Task: estimate the MACE-MPA-0 (machine-learned potential) result for Fe7IrMnNi5 (space group P4mm).
Answer: elastic stiffness c44 121.5 GPa, Poisson's ratio from the Hill-averaged bulk and shear moduli 0.286, longitudinal wave speed cL in a polycrystal 5.632 km/s, transverse elastic wave velocity in the polycrystal 3.085 km/s and Debye temperature from elastic constants 451.5 K

Task: estimate the PET-OMat-S (machine-learned potential) result for PbSSeSn (space group Pmm2) ((001) biaxial strain, ε = -2.25%).
Answer: mean atomic volume 27.6 Å^3/atom